DFT results

| compound | space group | theory | remark | result |
|---|---|---|---|---|
| Ta$_{3}$Mo$_{5}$ | No. 139 | SevenNet-0 (machine-learned potential) | - | shear modulus (Hill average) 37.15 GPa; Young's modulus (Hill average) 105.7 GPa; elastic constant C11 279.3 GPa; elastic constant C12 204.4 GPa; elastic constant C13 195.4 GPa; elastic constant C33 282.6 GPa |
| CoPdNi3 | R3m | EAM (force field) | - | shear modulus (Hill average) 61.14 GPa; Young's modulus (Hill average) 162.9 GPa; elastic constant C11 267.2 GPa; elastic constant C12 121.8 GPa; elastic constant C13 99.95 GPa; elastic constant C33 277.7 GPa |
| Mn$_{2}$Fe$_{5}$Co | No. 107 | PET-OMat-S (machine-learned potential) | - | shear modulus (Hill average) 86.32 GPa; Young's modulus (Hill average) 219.3 GPa; elastic constant C11 293.7 GPa; elastic constant C12 62.95 GPa; elastic constant C13 121.2 GPa; elastic constant C33 234.3 GPa |
| ScPO$_{3}$ | No. 160 | HSE | - | shear modulus (Hill average) 27.38 GPa; Young's modulus (Hill average) 75.04 GPa; elastic constant C11 191.0 GPa; elastic constant C12 122.5 GPa; elastic constant C13 67.58 GPa; elastic constant C33 86.59 GPa |
| SrCa$_{2}$NSb | No. 123 | vdW-DF2 | - | shear modulus (Hill average) 41.35 GPa; Young's modulus (Hill average) 97.59 GPa; elastic constant C11 105.9 GPa; elastic constant C12 31.27 GPa; elastic constant C13 19.60 GPa; elastic constant C33 105.4 GPa |
| RhNi$_{4}$ | No. 87 | PET-OMat-S (machine-learned potential) | - | shear modulus (Hill average) 93.20 GPa; Young's modulus (Hill average) 242.7 GPa; elastic constant C11 305.0 GPa; elastic constant C12 141.2 GPa; elastic constant C13 167.2 GPa; elastic constant C33 279.9 GPa |
| Ca2MnI6 | R-3 | rVV10 | - | shear modulus (Hill average) 8.91 GPa; Young's modulus (Hill average) 22.89 GPa; elastic constant C11 37.26 GPa; elastic constant C12 11.82 GPa; elastic constant C13 10.01 GPa; elastic constant C33 24.58 GPa |
| PbZrCaSrO₆ | R3 | r²SCAN | - | shear modulus (Hill average) 65.71 GPa; Young's modulus (Hill average) 170.1 GPa; elastic constant C11 253.1 GPa; elastic constant C12 118.2 GPa; elastic constant C13 88.00 GPa; elastic constant C33 177.7 GPa |
| Li$_{2}$BaP$_{2}$ | No. 69 | GGA-PBEsol | - | shear modulus (Hill average) 42.16 GPa; Young's modulus (Hill average) 97.47 GPa; Poisson's ratio (Hill average) 0.156; longitudinal speed of sound in a polycrystal 5.343 km/s; transverse speed of sound in a polycrystal 3.412 km/s; elastic Debye temperature 414.4 K |
| Co3PdNi4 | R3m | SevenNet-l3i5 (machine-learned potential) | - | shear modulus (Hill average) 83.64 GPa; Young's modulus (Hill average) 223.7 GPa; elastic constant C11 378.4 GPa; elastic constant C12 186.6 GPa; elastic constant C13 138.2 GPa; elastic constant C33 381.4 GPa |
| NiBiO$_{4}$ | No. 109 | CHGNet 0.3.0 (machine-learned potential) | - | shear modulus (Hill average) 27.51 GPa; Young's modulus (Hill average) 74.99 GPa; elastic constant C11 160.7 GPa; elastic constant C12 13.84 GPa; elastic constant C13 76.29 GPa; elastic constant C33 207.5 GPa |
| Zr4Pd4Cu4Ga2AlIn | I-42m | SevenNet-l3i5 (machine-learned potential) | - | shear modulus (Hill average) 20.56 GPa; Young's modulus (Hill average) 58.47 GPa; highest zone-centre vibration of the computed cell 272.2 cm⁻¹; energy of mixing from Zr2Pd2Cu2GaAl and Zr2Pd2Cu2GaIn in the P-4m2 structure -12.09 meV/atom; Poisson's ratio (Hill average) 0.422; longitudinal speed of sound in a polycrystal 4.268 km/s |
| LiCu$_{2}$TaSe$_{2}$S$_{2}$ | No. 3 | GGA-PBEsol | - | shear modulus (Hill average) 14.04 GPa; Young's modulus (Hill average) 35.48 GPa; highest zone-centre vibration of the computed cell 423.5 cm⁻¹; energy of mixing from LiCu2TaSe4 and LiCu2TaS4 in the P-42m structure -3.596 meV/atom; Poisson's ratio (Hill average) 0.263; longitudinal speed of sound in a polycrystal 3.014 km/s |
| WPd$_{12}$Sn$_{3}$ | No. 123 | PET-OMat-S (machine-learned potential) | - | shear modulus (Hill average) 61.13 GPa; Young's modulus (Hill average) 162.2 GPa; elastic constant C11 224.2 GPa; elastic constant C12 123.4 GPa; elastic constant C13 123.0 GPa; elastic constant C33 212.8 GPa |
| HgVO$_{3}$ | No. 2 | PET-MAD-S 1.6+D3(BJ) (machine-learned potential) | - | shear modulus (Hill average) 23.50 GPa; Young's modulus (Hill average) 61.42 GPa; Poisson's ratio (Hill average) 0.307 |
| Pd$_{3}$AgZn | No. 12 | PET-MAD-S 1.6 (machine-learned potential) | - | shear modulus (Hill average) 40.27 GPa; Young's modulus (Hill average) 109.9 GPa; Poisson's ratio (Hill average) 0.365; longitudinal speed of sound in a polycrystal 4.168 km/s; transverse speed of sound in a polycrystal 1.923 km/s; elastic Debye temperature 261.4 K |
| Ni4CuSe8 | F-43m | SevenNet-0 (machine-learned potential) | - | shear modulus (Hill average) 12.12 GPa; Young's modulus (Hill average) 33.90 GPa; elastic constant C11 68.66 GPa; elastic constant C12 49.05 GPa; elastic constant C44 13.97 GPa; Poisson's ratio (Hill average) 0.398 |
| Ba$_{2}$SbAs$_{3}$P$_{2}$ | No. 1 | PET-OMAD-S (machine-learned potential) | - | shear modulus (Hill average) 21.32 GPa; Young's modulus (Hill average) 53.96 GPa; highest zone-centre vibration of the computed cell 413.7 cm⁻¹; energy of mixing from BaAs2P and BaSb2P in the C2/m structure 10.25 meV/atom; Poisson's ratio (Hill average) 0.265; longitudinal speed of sound in a polycrystal 3.588 km/s |
| RbScPo$_{2}$ | No. 166 | r²SCAN | - | shear modulus (Hill average) 17.10 GPa; Young's modulus (Hill average) 42.73 GPa; elastic constant C11 52.81 GPa; elastic constant C12 15.54 GPa; elastic constant C13 17.25 GPa; elastic constant C33 50.30 GPa |
| Yb$_{4}$Ni$_{8}$Sn$_{3}$Pb | No. 123 | PET-OMat-S (machine-learned potential) | - | shear modulus (Hill average) 30.04 GPa; Young's modulus (Hill average) 81.61 GPa; highest zone-centre vibration of the computed cell 160.1 cm⁻¹; Poisson's ratio (Hill average) 0.358; longitudinal speed of sound in a polycrystal 3.607 km/s; transverse speed of sound in a polycrystal 1.694 km/s |
| Sc$_{3}$CrS$_{6}$ | No. 148 | MACE-MPA-0 (machine-learned potential) | - | shear modulus (Hill average) 41.89 GPa; Young's modulus (Hill average) 102.3 GPa; elastic constant C11 121.3 GPa; elastic constant C12 37.16 GPa; elastic constant C13 34.15 GPa; elastic constant C33 100.8 GPa |
| Mg$_{2}$PdAu$_{3}$Zn$_{10}$ | No. 8 | PET-MAD-S 1.6 (machine-learned potential) | - | shear modulus (Hill average) 31.02 GPa; Young's modulus (Hill average) 82.68 GPa; highest zone-centre vibration of the computed cell 308.9 cm⁻¹; energy of mixing from MgPd2Zn5 and MgAu2Zn5 in the Immm structure -0.157 meV/atom; Poisson's ratio (Hill average) 0.333; longitudinal speed of sound in a polycrystal 3.674 km/s |
| MgSc$_{4}$PtCu$_{2}$ | No. 166 | PET-OMat-S (machine-learned potential) | - | shear modulus (Hill average) 31.43 GPa; Young's modulus (Hill average) 83.31 GPa; elastic constant C11 131.2 GPa; elastic constant C12 62.36 GPa; elastic constant C13 47.63 GPa; elastic constant C33 138.4 GPa |
| W3Ag | Immm | EAM (force field) | doubtful: it relaxed to a cell whose proportions differ from the given one's by over 8% | shear modulus (Hill average) 112.8 GPa; Young's modulus (Hill average) 297.5 GPa; Poisson's ratio (Hill average) 0.319; longitudinal speed of sound in a polycrystal 5.074 km/s; transverse speed of sound in a polycrystal 2.616 km/s; elastic Debye temperature 341.8 K |